Compound  Symmetry  Theory  Remark  log10 Na self-diffusivity (or upper limit) in MD simulations with a DFT-corrected force field at T = 600 K and 2% Na-site vacancy concentration [cm²/s]  log Na-ion conductivity (or upper bound) at 600 K with 2% Na vacancies [log₁₀ of S/cm]
KNaSO$_{4}$  P-3m1  PET-MAD corrected by r2SCAN, by classical dynamics  an upper limit  -7.15  -2.69